tetragonal Y3ZnAl2(100) surface (P4/mmm), terminated by 3 Y over ZnAl2 and, on the other side, terminated by ZnAl2 over 3 Y by DFT (r2SCAN) -> mean surface energy γ 1.47 J m⁻², average isotropic surface stress (positive = tensile) 1.0 N/m
cubic Ba3Ta4O12(100) surface (Im-3m), terminated by Ba3O4 over Ta4O8 and, on the other side, terminated by Ta4O8 over Ba3O4 by DFT (r2SCAN) -> mean surface energy γ 1.15 J m⁻², average isotropic surface stress (positive = tensile) 2.4 N/m
rhombohedral HfZrCN(0001) surface (R3m), terminated by N over Hf and, on the other side, terminated by Zr over C by DFT (r2SCAN) -> mean surface energy γ 3.54 J m⁻², average isotropic surface stress (positive = tensile) -3.0 N/m
Ti4GeSi7 (I212121), (011) surface, ending in TiSi2 over TiGeSi and, on the other side, ending in TiSi2 over TiSi2 and TiGeSi by DFT (r2SCAN) -> mean surface energy γ 1.96 J m⁻², average isotropic surface stress (positive = tensile) 1.8 N/m
tetragonal Sc4RuPt3(100) surface (P4/mmm), terminated by 4 Sc over RuPt3 and, on the other side, terminated by RuPt3 over 4 Sc by DFT (r2SCAN) -> mean surface energy γ 2.18 J m⁻², average isotropic surface stress (positive = tensile) 1.5 N/m
orthorhombic Sc2Ge3(101) surface (Immm), terminated by Ge over Sc and, on the other side, terminated by Sc over 2 Ge by DFT (r2SCAN) -> mean surface energy γ 1.05 J m⁻², average isotropic surface stress (positive = tensile) 1.2 N/m
HgGeSe (Pmn21), (010) surface, ending in Ge over Se and, on the other side, ending in Hg over Hg by r²SCAN+rVV10 -> mean surface energy γ 0.25 J m⁻², average isotropic surface stress (positive = tensile) 0.3 N/m
triclinic Lu3CuO6(001) surface (P-1), terminated by a half layer of O over Cu and, on the other side, terminated by a half layer of O over O and Lu by DFT (r2SCAN) -> mean surface energy γ 1.52 J m⁻², average isotropic surface stress (positive = tensile) -1.0 N/m
rhombohedral Hf2Al4C5(10-11) surface (R-3m), terminated by Al over C, Al, C and Al and, on the other side, terminated by C over Hf by DFT (r2SCAN) -> mean surface energy γ 3.00 J m⁻², average isotropic surface stress (positive = tensile) -0.9 N/m
orthorhombic NbRhPt4(110) surface (Cmmm), terminated by Rh over Pt and, on the other side, terminated by Pt over Pt and Nb by DFT (r2SCAN) -> mean surface energy γ 2.46 J m⁻², average isotropic surface stress (positive = tensile) 2.6 N/m
FeCoSn4 (I422), (101) surface, ending in half a plane of Sn over Sn and Co and, on the other side, ending in half a plane of Sn over Fe by DFT (r2SCAN) -> mean surface energy γ 0.70 J m⁻², average isotropic surface stress (positive = tensile) 1.3 N/m
monoclinic LaBi3Mn4O12(100) surface (Pm), terminated by 2 O over O and, on the other side, terminated by 2 O over O, LaBiMn2, O, 2 O, 2 O and O by DFT (r2SCAN) -> mean surface energy γ 0.88 J m⁻², average isotropic surface stress (positive = tensile) 1.6 N/m
tetragonal Sc5Co4Ni(100) surface (P4/mmm), terminated by Co2Ni (out of Co4Ni) over 5 Sc and, on the other side, terminated by 2 Co (out of Co4Ni) over 5 Sc by DFT (r2SCAN) -> mean surface energy γ 2.04 J m⁻², average isotropic surface stress (positive = tensile) 0.4 N/m
hexagonal TaNbGaC(10-11) surface (P63mc), terminated by Nb over C and, on the other side, terminated by Ga over Nb and C by DFT (r2SCAN) -> mean surface energy γ 2.29 J m⁻², average isotropic surface stress (positive = tensile) 2.0 N/m
cubic RuRhZnSn(111) surface (F-43m), terminated by a half layer of Rh over Zn and, on the other side, terminated by a half layer of Rh over Sn by DFT (r2SCAN) -> mean surface energy γ 2.04 J m⁻², average isotropic surface stress (positive = tensile) 2.2 N/m
ScAlCO (R-3m), (10-11) surface, ending in O over Al and, on the other side, ending in Sc over O by DFT (r2SCAN) -> mean surface energy γ 2.44 J m⁻², average isotropic surface stress (positive = tensile) -0.3 N/m
cubic terbium dialuminide(111) surface (Fd-3m), terminated by Tb over Al and, on the other side, terminated by 3 Al over Tb by DFT (r2SCAN) -> mean surface energy γ 1.40 J m⁻², average isotropic surface stress (positive = tensile) 1.3 N/m
Sc3HfAl8 (R3m), (0001) surface, ending in 3 Al over Hf and, on the other side, ending in Sc over Al, Sc, 3 Al and Sc by DFT (r2SCAN) -> mean surface energy γ 1.44 J m⁻², average isotropic surface stress (positive = tensile) 1.5 N/m
triclinic C24H18CuN2O8(101) surface (P-1), terminated by NH (out of C5O2NH4) over C (out of C3OH), H (out of OH2) and C and, on the other side, terminated by OH (out of OH2) over C2OH (out of C3OH), C5O2H3 (out of C5O2NH4) and Cu by r²SCAN+rVV10 -> mean surface energy γ 0.21 J m⁻², position of filled surface states above the valence band edge 0.12 eV, empty surface state depth below EC 0.65 eV, average isotropic surface stress (positive = tensile) 0.3 N/m
hexagonal ReBe2(0001) surface (P63/mmc), terminated by 3 Be over Re and, on the other side, terminated by Re over Be by DFT (r2SCAN) -> mean surface energy γ 2.93 J m⁻², average isotropic surface stress (positive = tensile) 1.8 N/m
hexagonal Y2NiAs2(0001) surface (P63/mmc), terminated by a half layer of Y over As and, on the other side, terminated by a half layer of Y over NiAs by DFT (r2SCAN) -> mean surface energy γ 1.76 J m⁻², average isotropic surface stress (positive = tensile) -0.5 N/m
Y4Ni3Pt (Pm), (101) surface, ending in half a plane of Y over Y, Y, Ni and Pt and, on the other side, ending in half a plane of Y over Y, Ni and Ni by DFT (r2SCAN) -> mean surface energy γ 1.28 J m⁻², average isotropic surface stress (positive = tensile) 1.1 N/m
rhombohedral ordered Zr0.75Ti0.25Zn2(01-12) surface (R3m), terminated by 2 Zr over 2 Zn and, on the other side, terminated by 6 Zn over ZrTi by DFT (r2SCAN) -> mean surface energy γ 1.70 J m⁻², average isotropic surface stress (positive = tensile) 1.7 N/m
langasite-type BNGS(11-20) surface, terminated by 2 Ba over 2 O and, on the other side, terminated by Ga over 2 O by DFT (r2SCAN) -> mean surface energy γ 1.33 J m⁻², average isotropic surface stress (positive = tensile) 0.1 N/m
orthorhombic Na4AuTl(001) surface (Fmmm), terminated by a half layer of Na over Na and, on the other side, terminated by a half layer of Na over Tl by DFT (r2SCAN) -> mean surface energy γ 0.42 J m⁻², average isotropic surface stress (positive = tensile) 0.4 N/m
zinc-blende mercury sulfide(211) surface, terminated by HgS over HgS by r²SCAN+rVV10 -> mean surface energy γ 0.35 J m⁻², average isotropic surface stress (positive = tensile) 0.3 N/m
novgorodovaite (Ca2(C2O4)Cl2·2H2O), (001) surface plane, terminated by 2 H over 2 O and, on the other side, terminated by Cl over Ca by DFT (r2SCAN) -> mean surface energy γ 0.34 J m⁻², average isotropic surface stress (positive = tensile) 0.0 N/m
C14 HfFe2 (P63/mmc), (10-11) surface, ending in HfFe over Fe and, on the other side, ending in Hf over 2 Fe by DFT (r2SCAN) -> mean surface energy γ 2.68 J m⁻², average isotropic surface stress (positive = tensile) 1.6 N/m
tetragonal LaB2C2(101) surface (P4/mbm), terminated by La over BC and, on the other side, terminated by BC over BC by DFT (r2SCAN) -> mean surface energy γ 1.70 J m⁻², average isotropic surface stress (positive = tensile) 1.0 N/m
orthorhombic Ba4Zn3Al(001) surface (Pmm2), terminated by Ba over Al and, on the other side, terminated by Ba over Zn by DFT (r2SCAN) -> mean surface energy γ 0.36 J m⁻², average isotropic surface stress (positive = tensile) 0.7 N/m
TaNb2Mn3 (P4/mmm), (001) surface, ending in Mn over Nb, Mn and Ta and, on the other side, ending in Nb over Mn and Ta by DFT (r2SCAN) -> mean surface energy γ 3.57 J m⁻², average isotropic surface stress (positive = tensile) 2.6 N/m
CrFeCoGe (Imm2), (101) surface, ending in Cr over Co and, on the other side, ending in Fe over Ge by DFT (r2SCAN) -> mean surface energy γ 2.01 J m⁻², average isotropic surface stress (positive = tensile) 1.3 N/m